First-principles data

crystal  case  theory  remark  change in the barrier to electrons at the gate electrode (positive when the effective work function goes up) [eV]
O vacancy in a stack of amorphous HfO2 sandwiched between W(110) electrodes, with an excess of 6.2 O per nm²  interface 1, 1.5 Å from the electrode's outermost plane, site bonded to 1 Hf and 2 W, 8.8×10¹³ /cm²  HSE06 hybrid DFT  one site in one model; only its sign was checked against measurements  -0.03